1. the reaction CH2CHCCH* → CH2CHCC* + H* on Ru(10-15): rev-vdW-DF2 (remark: not checked against measurements) reaction energy relative to isolated adsorbed species, without coadsorbate interactions -0.49 eV
2. amorphous InGaZnO4, O atom (bonded to 2 In and 1 Ga; to 3 In and 1 Ga without the defect; 2.63 Å from the defect) at an O vacancy holding one H (charge +1; as H on metal; the missing O was bonded to 1 In, 2 Ga and 1 Zn; nearest metals Ga at 1.8 Å, Zn at 2.1 Å, In at 2.3 Å, Ga at 2.3 Å and Ga at 3.4 Å): LAK on r2SCAN geometries (remark: such values missed their lab check; a learned potential made the glass; the sign means little, as η is near 1) ¹⁷O QCC (C_Q) -4.53 MHz
3. alpha-quartz SiO2, complex formed by a Si-site vacancy and substitutional P on the Si site, charge 0, spin 1/2, about C1 symmetry, nucleus: Si with 4 O at 1.60 to 1.62 Å, 3.59 Å from the atom with the most spin: HSE06 hybrid DFT (remark: the isotropic part lacks core polarization) A_iso(²⁹Si) -0.17 MHz, ²⁹Si dipolar hyperfine coupling T (A∥ = a_iso + 2T) -0.30 MHz
4. hydrogen-terminated silicon (111) with one Si-H bond per top-layer atom, etch step (*Si)GeH(OH)2 + HCl(g) → *SiH + GeHCl(OH)2(g) (HCl breaking the last Ge-Si back bond), cell area 1.15 nm²: HSE06-D3(BJ)//r2SCAN+rVV10 (remark: r2SCAN+rVV10 missed its lab check on barriers) E_act (adsorbed reactants → TS) 1.67 eV, ETS (relative to separated reactants) 1.27 eV, reverse barrier from the adsorbed products 1.72 eV
5. a-Si3N4 surface bearing 4.3 NH2 groups and 4.3 NH groups per nm², reaction [C5H7O2]* + HfCl4 → Cl* + [C5H7O2]HfCl3 at a full inhibitor layer of acetylacetone (enol) (bound by Hacac + NH2* → C5H7O2* + NH3; 3.4 per nm²), less one molecule per cell,, surface cell area 1.16 nm²: r2SCAN+rVV10 (remark: an unconfirmed saddle; one patch of a glass that a learned potential made; the slab has a lower form) Bader charge of the reacting Si atom at the transition state 3.08 e, Bader charge of the reacting O atom at the transition state -1.31 e, Bader charge of the reacting Hf atom at the transition state 2.55 e, Bader charge of the reacting Cl atom at the transition state -0.67 e
6. monoclinic HfO2, substitutional Ta on the Hf site, charge 0, spin 1/2, about C1 symmetry, nucleus: Hf with 7 O at 2.04 to 2.24 Å, 3.42 Å from the atom with the most spin: HSE06 hybrid DFT (remark: hardly checked against measurements for such a metal; the isotropic part lacks core polarization) ¹⁷⁷Hf principal hyperfine coupling constant (smallest in magnitude) 22.2 MHz, ¹⁷⁷Hf A-tensor eigenvalue of intermediate magnitude 23.2 MHz, principal component of A(¹⁷⁷Hf) with the largest absolute value 23.8 MHz